Simulation summary

Crystal; Symmetry; System; Functional; Remark; Result
BAl6As6Sb; R3m; lattice parameters set to BAl6P6Sb values; DFT (PBEsol); -; electronic density of states near the Fermi level (within about 0.4 eV) 0.084 states/eV per atom
FeMn3Pt3; P1; -; DFT (r2SCAN); -; "electronic density of states near the Fermi level (within about 0.4 eV) 0.695 states/eV per atom; highest spin magnetic moment among all atomic sites 3.837 Bohr magnetons"
Nb6C5N; P-31m; -1.5% biaxial strain in (0001), no Poisson relaxation; DFT (r2SCAN); -; "electronic density of states near the Fermi level (within about 0.4 eV) 0.404 states/eV per atom; strain energy per atom 12.57 meV per atom; average in-plane stress (tensile positive) -11.91 GPa"
CrPt2Al; P4/mmm; lattice parameters set to CrPt2Ga values; DFT (r2SCAN); -; "electronic density of states near the Fermi level (within about 0.4 eV) 0.331 states/eV per atom; Hill-averaged shear modulus GH 91.28 GPa; Hill Young's modulus EH 235.6 GPa; highest spin magnetic moment among all atomic sites 3.576 Bohr magnetons; isotropic Poisson ratio (VRH) 0.290; longitudinal sound velocity vl (polycrystalline) 4.843 km s⁻¹"
LiBa2PtO6; P4/mmm; ordering with P4/mmm symmetry, 33% of pairs unlike; DFT (r2SCAN); -; "electronic density of states near the Fermi level (within about 0.4 eV) 0.883 states/eV per atom; energy per atom referenced to the Fm-3m atomic arrangement 247.9 meV per atom"
C14 TiCr2; -; at 9 gigapascals; r2SCAN+rVV10; -; electronic density of states near the Fermi level (within about 0.4 eV) 0.638 states/eV per atom
HfNbCrN3; C2; -; hybrid DFT (HSE06); -; "electronic density of states near the Fermi level (within about 0.4 eV) 0.281 states/eV per atom; spin polarization near the Fermi level 12.49 %; highest spin magnetic moment among all atomic sites 2.842 Bohr magnetons"
Fe3CoPd2Ni6; P4mm; +0.5% biaxial strain in the (110) plane; HSEsol; -; "electronic density of states near the Fermi level (within about 0.4 eV) 0.275 states/eV per atom; spin polarization near the Fermi level -23.64 %; highest spin magnetic moment among all atomic sites 3.566 Bohr magnetons"
Nb15Co; Cmmm; +0.8% uniaxial strain along [010]; hybrid DFT (HSE06); -; electronic density of states near the Fermi level (within about 0.4 eV) 0.962 states/eV per atom
HgInGa4Se8; P-42m; (001) in-plane biaxial strain of +0.5%; OFR2; -; electronic density of states near the Fermi level (within about 0.4 eV) 0.273 states/eV per atom
FeCoRuGe; P3m1; ordering with P3m1 symmetry, 67% of pairs unlike; DFT (LDA); -; "electronic density of states near the Fermi level (within about 0.4 eV) 1.033 states/eV per atom; spin polarization near the Fermi level -43.38 %; highest spin magnetic moment among all atomic sites 2.728 Bohr magnetons"
Ni8In; I4/mmm; ferromagnetic (001) planes stacked antiferromagnetically; DFT (PBEsol); -; "electronic density of states near the Fermi level (within about 0.4 eV) 1.967 states/eV per atom; highest spin magnetic moment among all atomic sites 0.000 Bohr magnetons; total energy relative to the FM-initialised calculation 11.88 meV per Ni atom"
TaCo6Ti5; Cmmm; -; DFT (LDA); -; "electronic density of states near the Fermi level (within about 0.4 eV) 1.339 states/eV per atom; highest spin magnetic moment among all atomic sites 0.001 Bohr magnetons"
W5Se8; C2/m; on the lattice of W5Te8; DFT (LDA); -; electronic density of states near the Fermi level (within about 0.4 eV) 0.673 states/eV per atom
Fe2Co9Pd; P3m1; [0001] axis strained uniaxially by -1%; DFT (PBEsol); doubtful; "electronic density of states near the Fermi level (within about 0.4 eV) 1.128 states/eV per atom; spin polarization near the Fermi level -37.26 %"
TiHf2NbO8; Cm; [001] axis strained uniaxially by -2.4%; DFT (PBEsol); doubtful: the average over energy may be far from the value at the Fermi level itself, and can even change the other way; electronic density of states near the Fermi level (within about 0.4 eV) 0.548 states/eV per atom
Ta3Nb2Fe; Cmmm; ferromagnetic (010) planes stacked antiferromagnetically; DFT (r2SCAN); -; "electronic density of states near the Fermi level (within about 0.4 eV) 1.010 states/eV per atom; highest spin magnetic moment among all atomic sites 1.944 Bohr magnetons; energy relative to the ferromagnetically initialized state -35.99 meV per Fe atom"
MnPd4Pt; C2/m; (001) in-plane biaxial strain of +2%; DFT (PBEsol); -; "electronic density of states near the Fermi level (within about 0.4 eV) 1.106 states/eV per atom; highest spin magnetic moment among all atomic sites 3.939 Bohr magnetons; strain energy per atom 12.24 meV per atom; average in-plane stress (tensile positive) 6.260 GPa"
TaW3S4Se4; Imm2; -2.4% biaxial strain in the (010) plane; HISS; -; electronic density of states near the Fermi level (within about 0.4 eV) 0.223 states/eV per atom
Zr4Ni7Ge6; Im-3m; -; WC; -; electronic density of states near the Fermi level (within about 0.4 eV) 0.773 states/eV per atom
Zr2WTi2C5; R-3m; R-3m order with 25% unlike pairs; hybrid DFT (HSE06); -; electronic density of states near the Fermi level (within about 0.4 eV) 0.174 states/eV per atom
Au3Ag4Cu2Bi3; P3m1; -; r2SCAN+D3(BJ); doubtful; electronic density of states near the Fermi level (within about 0.4 eV) 0.277 states/eV per atom
TiSn3S7Te; P3m1; [11-20] axis strained uniaxially by -1.2%; hybrid DFT (HSE06); doubtful: the average over energy may be far from the value at the Fermi level itself, and can even change the other way; electronic density of states near the Fermi level (within about 0.4 eV) 0.142 states/eV per atom
CoPd4; I4/m; spin-paired calculation; WC; -; electronic density of states near the Fermi level (within about 0.4 eV) 2.019 states/eV per atom